[PET-OMat-S (machine-learned potential)] MnFe2CoNi2 in P4mm, no. 99: bulk modulus = 135 GPa
[r2SCAN+SOC] HfIrGe in P63mc, no. 186, neutral hafnium vacancy defect, supercell size: 36 atoms, reference: pure elements (remark: doubtful: it includes the strain energy of another functional's geometry): defect formation energy = 3.37 eV
[HSE] Sc3FeGa3Sn2(10-10) slab in P-62m, no. 189, thickness t = 18.0 Å: theoretical band gap = 0.00 eV
[DFT-LDA] Mo3Al8(100) slab in C2/m, no. 12, thickness t = 4.5 Å: work function = 4.21 eV
[r2SCAN+SOC] SrGeF6(110) slab in Fm-3m, no. 225, thickness t = 5.9 Å: ionization potential = 8.88 eV
[WC] scheelite-type BaMoO4, lead substituting for molybdenum, 1 out of 4 (remark: doubtful: it includes the strain energy of another functional's geometry): substitution energy = 10.43 eV
[MACE-MPA-0 (machine-learned potential)] La3VAlS7 in P63, no. 173, neutral lanthanum vacancy defect, supercell size: 24 atoms, reference: pure elements (remark: not the ground state): defect formation energy = 5.42 eV
[PBEsol+DMFT] Cr3Mn3Te8 in R-3m, no. 166, magnesium substituting for manganese (6-fold site), 1 out of 6: largest lasting moment of a d shell in the paramagnet = 4.195 μB, largest instantaneous moment of a d shell = 4.259 μB
[DFT-LDA] nordenskiöldine (CaB2SnO6), neutral boron vacancy defect, supercell size: 40 atoms, reference: pure elements (remark: doubtful: it includes the strain energy of another functional's geometry): defect formation energy = 11.20 eV
[PET-OMat-S (machine-learned potential)] CoIn in P6/mmm: volume = 17.6 Å³ per atom
[GGA-PBEsol] Rh2In2Sn in P4/mbm, no. 127: elastic constant C33 = 138.9 GPa, elastic constant C44 = 69.04 GPa, Poisson's ratio (Hill average) = 0.369, longitudinal speed of sound in a polycrystal = 4.284 km/s, transverse speed of sound in a polycrystal = 1.951 km/s, elastic Debye temperature = 248.5 K
[r²SCAN] AlTaNbW5 in Pm, no. 6: theoretical band gap = 0.00 eV
[r²SCAN] La2Ni3IrGe4 in P4mm, no. 99, neutral germanium-on-nickel antisite defect (5-fold site), 30-atom supercell: mean outward shift of the defect site's first shell of neighbours = 0.183 Å, largest shift of a host atom = 0.276 Å
[GGA-PBEsol] Ru2NiAgAl6 in C2, no. 5, mercury substituting for aluminum (site 4 of 6), 1 out of 18: density of states within about 0.4 eV of the Fermi level = 0.253 states/eV per atom
[r²SCAN] PtCu3(100) slab in I4/mmm, no. 139, thickness t = 9.3 Å (remark: doubtful): density of states within about 0.2 eV of the Fermi level = 0.276 states/eV per atom
[LDA+U] RbAmCO5 in P63/mmc, neutral C vacancy, 48-atom cell (remark: doubtful): density of states within about 0.4 eV of the Fermi level = 0.175 states/eV per atom, spin polarisation near the Fermi level = 60.40 %
[MACE-MPA-0 (machine-learned potential)] MnFe2ZnN in P4/mmm, neutral Fe-on-Zn antisite, 30-atom cell, from the pure elements: defect formation energy = 0.59 eV
[sX-LDA] Sr3As2(010) slab in Immm, no. 71, thickness t = 6.0 Å: theoretical band gap = 0.69 eV
[r2SCAN+rVV10] LuAu3(100) slab in Pmmn, no. 59, thickness t = 9.8 Å: surface energy = 1.37 J/m²
[vdW-DF-C09] YWN3 in Ama2, (010) surface, 14.5 Å film: theoretical smallest direct gap = 1.773 eV
[HSE] Li2HgBr4 in I-42m, no. 121, neutral mercury-on-lithium antisite defect, supercell size: 35 atoms, reference: pure elements (remark: doubtful: it includes the strain energy of another functional's geometry): defect formation energy = 3.54 eV
[r²SCAN] Ta6Mo in I4/mmm, no. 139, tin substituting for tantalum (site 2 of 3), 1 out of 30: density of states within about 0.4 eV of the Fermi level = 1.003 states/eV per atom
[HSE] Ta4NbC5, (001) film, about 9 Å thick, with V for the outermost Ta: density of states within about 0.2 eV of the Fermi level = 0.405 states/eV per atom
[SevenNet-l3i5 (machine-learned potential)] SrY2O4 in Fd-3m, no. 227, calcium substituting for yttrium, 1 out of 8: substitution energy = 3.44 eV